Within r2SCAN+rVV10, C15H18ClNO2 (P-1) is found to have an average net Bader charge per C atom of 0.20 e, an average net Bader charge per H atom of 0.06 e, an average net Bader charge per O atom of -1.24 e, an average net Bader charge per N atom of -1.34 e and an average net Bader charge per Cl atom of -0.28 e.